harmonic transition-state theory on rev-vdW-DF2 run on formation of cyclo[CCH(O)CHCHCHCH₂]* and H* from cyclo[CH(O)CHCH₂CHCHCH]* on the Rh(211) facet (remark: this method missed its lab check on barriers) finished: log10 of the forward rate constant in s⁻¹ (200 °C) = 9.4, log10 of the forward rate constant in s⁻¹ (300 °C) = 10.0, log10 of the forward rate constant in s⁻¹ (400 °C) = 10.4, log10 of the backward rate constant in s⁻¹ (300 °C, per site at unit coverages) = 6.1
harmonic transition-state theory on r2SCAN+rVV10//rev-vdW-DF2 run on surface reaction CH₃CH₂OH* + Cl* ⟶ CH₃CH₂O* + HCl* on the Ir(111) slab (remark: the same calculation in rev-vdW-DF2 missed its lab check on barriers) finished: log10 of the forward rate constant in s⁻¹ (200 °C, per site at unit coverages) = -0.9, log10 of the forward rate constant in s⁻¹ (300 °C, per site at unit coverages) = 1.7, log10 of the forward rate constant in s⁻¹ (400 °C, per site at unit coverages) = 3.6, log10 of the backward rate constant in s⁻¹ (300 °C, per site at unit coverages) = 11.6
harmonic transition-state theory on rev-vdW-DF2 run on the reaction CH4* → CH3* + H* on Al/Ni-terminated NiAl(110) (remark: this method missed its lab check on barriers) finished: log10 of the forward rate constant in s⁻¹ (200 °C) = -2.3, log10 of the forward rate constant in s⁻¹ (300 °C) = 0.0, log10 of the forward rate constant in s⁻¹ (400 °C) = 1.6, log10 of the backward rate constant in s⁻¹ (300 °C, per site at unit coverages) = 6.8, log10 of the reaction probability per collision from the gas (300 °C) = -11.7
harmonic transition-state theory on optB88-vdW//rev-vdW-DF2 run on H-transfer step from adsorbed CH₂C(C)CC(CH)CH₂ to the Ru(10-15) surface, CH₂C(C)CC(CH)CH₂* → CH₂C(C)CC(CH)CH* + H* (remark: the same calculation in rev-vdW-DF2 missed its lab check on barriers) finished: log10 of the forward rate constant in s⁻¹ (200 °C) = 2.6, log10 of the forward rate constant in s⁻¹ (300 °C) = 4.5, log10 of the forward rate constant in s⁻¹ (400 °C) = 5.8, log10 of the backward rate constant in s⁻¹ (300 °C, per site at unit coverages) = 7.5
harmonic transition-state theory on optB88-vdW//rev-vdW-DF2 run on reaction AlH2(Cp)* → AlH(Cp)* + H* on Al/Ir-terminated IrAl(110) (remark: the same calculation in rev-vdW-DF2 missed its lab check on barriers; a bond is so stretched that an adsorbate may be little more than its pieces; the saddle has no imaginary mode on a rigid slab) finished: log10 of the forward rate constant in s⁻¹ (200 °C) = 10.7, log10 of the forward rate constant in s⁻¹ (300 °C) = 11.1, log10 of the forward rate constant in s⁻¹ (400 °C) = 11.4
harmonic transition-state theory on optB88-vdW//rev-vdW-DF2 run on dissociation of adsorbed CH₃OH into adsorbed CH₂OH and H on CH₂CHCH₂-precovered Mo(110) (2.7 CH₂CHCH₂ per nm²), simulation cell of 1.12 nm² in the surface plane (remark: the same calculation in rev-vdW-DF2 missed its lab check on clean surfaces' barriers) finished: log10 of the forward rate constant in s⁻¹ (200 °C) = 5.1, log10 of the forward rate constant in s⁻¹ (300 °C) = 6.4, log10 of the forward rate constant in s⁻¹ (400 °C) = 7.4, log10 of the backward rate constant in s⁻¹ (300 °C, per site at unit coverages) = 3.3
harmonic transition-state theory on r2SCAN+rVV10//rev-vdW-DF2 run on reaction Ni(tmeda)Cl2* → NiCl2* + tmeda* on Si-terminated NiSi2(111), tmeda: tetramethylethylenediamine (remark: the same calculation in rev-vdW-DF2 missed its lab check on barriers; may be bound too weakly, as this method favours another spin; the path may rise further; a lower path, on which other bonds change too, may exist; it probably has a faster way to split; only an estimate, as no saddle converged) finished: log10 of the forward rate constant in s⁻¹ (200 °C) = 1.8, log10 of the forward rate constant in s⁻¹ (300 °C) = 3.5, log10 of the forward rate constant in s⁻¹ (400 °C) = 4.8, log10 of the backward rate constant in s⁻¹ (300 °C, per site at unit coverages) = -2.2, log10 of the reaction probability per collision from the gas (300 °C) = -1.8
harmonic transition-state theory on RPBE//rev-vdW-DF2 run on dissociation of adsorbed CF₃CCHC(CF₃)O into CF₃CCHC(CF₂)O* and F* on Al-terminated θ-CuAl₂(001) (remark: the surface itself rearranges) finished: log10 of the forward rate constant in s⁻¹ (200 °C) = 9.7, log10 of the forward rate constant in s⁻¹ (300 °C) = 10.3, log10 of the forward rate constant in s⁻¹ (400 °C) = 10.8
harmonic transition-state theory on optB88-vdW//rev-vdW-DF2 run on the reaction CNH* → NH* + C* on Co/Si-terminated CoSi(100) (remark: the same calculation in rev-vdW-DF2 missed its lab check on barriers) finished: log10 of the forward rate constant in s⁻¹ (200 °C) = -9.6, log10 of the forward rate constant in s⁻¹ (300 °C) = -6.1, log10 of the forward rate constant in s⁻¹ (400 °C) = -3.6
harmonic transition-state theory on optB88-vdW//rev-vdW-DF2 run on I atom transfer from adsorbed SiClI₃ to the Si-terminated Mo₃Si(110) surface, leaving SiClI₂* (remark: the same calculation in rev-vdW-DF2 missed its lab check on barriers; the barrier may be too low, as DFT didn't follow the whole path) finished: log10 of the forward rate constant in s⁻¹ (200 °C) = 11.0, log10 of the forward rate constant in s⁻¹ (300 °C) = 11.3, log10 of the forward rate constant in s⁻¹ (400 °C) = 11.5, log10 of the backward rate constant in s⁻¹ (300 °C, per site at unit coverages) = 5.9, log10 of the reaction probability per collision from the gas (300 °C) = 0.0
harmonic transition-state theory on optB88-vdW//rev-vdW-DF2 run on the reaction TaI* → Ta* + I* on N-terminated ε-TaN(10-11) (remark: the same calculation in rev-vdW-DF2 missed its lab check on barriers) finished: log10 of the forward rate constant in s⁻¹ (200 °C) = 8.4, log10 of the forward rate constant in s⁻¹ (300 °C) = 9.1, log10 of the forward rate constant in s⁻¹ (400 °C) = 9.6, log10 of the backward rate constant in s⁻¹ (300 °C, per site at unit coverages) = 11.3
harmonic transition-state theory on RPBE//rev-vdW-DF2 run on reaction MoI* + H* → Mo* + HI* on Mo/N-terminated β-Mo2N(001) (remark: only an estimate, as no saddle converged) finished: log10 of the forward rate constant in s⁻¹ (200 °C, per site at unit coverages) = -10.3, log10 of the forward rate constant in s⁻¹ (300 °C, per site at unit coverages) = -6.2, log10 of the forward rate constant in s⁻¹ (400 °C, per site at unit coverages) = -3.3, log10 of the backward rate constant in s⁻¹ (300 °C, per site at unit coverages) = 11.5
harmonic transition-state theory on RPBE//rev-vdW-DF2 run on scission of SiFI₂* into SiFI* and I* on the (011) face of PtSi terminated by Si (axes b < a < c) (remark: the saddle has no imaginary mode on a rigid slab) finished: log10 of the forward rate constant in s⁻¹ (200 °C) = 8.8, log10 of the forward rate constant in s⁻¹ (300 °C) = 9.4, log10 of the forward rate constant in s⁻¹ (400 °C) = 9.9, log10 of the backward rate constant in s⁻¹ (300 °C, per site at unit coverages) = 7.1
harmonic transition-state theory on optB88-vdW//rev-vdW-DF2 run on *SiClOH → *OH + *SiCl on the Si-terminated (110) facet of Mo₅Si₃ (remark: the same calculation in rev-vdW-DF2 missed its lab check on barriers) finished: log10 of the forward rate constant in s⁻¹ (200 °C) = 2.8, log10 of the forward rate constant in s⁻¹ (300 °C) = 4.5, log10 of the forward rate constant in s⁻¹ (400 °C) = 5.7, log10 of the backward rate constant in s⁻¹ (300 °C, per site at unit coverages) = 7.0
harmonic transition-state theory on r2SCAN+rVV10//rev-vdW-DF2 run on CH₂OH* dissociation into CH₂* and OH* on the Ni/Si-terminated NiSi(111) surface (remark: the same calculation in rev-vdW-DF2 missed its lab check on barriers) finished: log10 of the forward rate constant in s⁻¹ (200 °C) = 7.0, log10 of the forward rate constant in s⁻¹ (300 °C) = 8.1, log10 of the forward rate constant in s⁻¹ (400 °C) = 8.8, log10 of the backward rate constant in s⁻¹ (300 °C, per site at unit coverages) = -9.1
harmonic transition-state theory on optB88-vdW//rev-vdW-DF2 run on reaction ScCl* → Sc* + Cl* on Al/Sc-terminated Al3Sc(111) precovered with 13.8 Al per nm², simulation cell of 1.16 nm² in the surface plane (remark: the same calculation in rev-vdW-DF2 missed its lab check on clean surfaces' barriers) finished: log10 of the forward rate constant in s⁻¹ (200 °C) = -1.7, log10 of the forward rate constant in s⁻¹ (300 °C) = 0.7, log10 of the forward rate constant in s⁻¹ (400 °C) = 2.4, log10 of the backward rate constant in s⁻¹ (300 °C, per site at unit coverages) = 11.4